DFT results

r2SCAN predicts that Pd at the Σ13 (510)[001] symmetric tilt grain boundary in fcc Cu (one solute atom per 0.98 nm²) (remark: this method missed its lab check) has a segregation energy at the preferred site with respect to the substitutional position in bulk Cu (negative = exothermic) of -0.50 eV.